rVV10 run on H2Br3 (Fdd2) finished: density of electronic states g(E) within roughly 0.2 eV on either side of the Fermi level = 0.551 states/eV per atom
GGA-PBEsol run on TiVGe2Si2 (F222), using the TiNbGe2Si2 cell parameters finished: calculated band gap E_g = 0.00 eV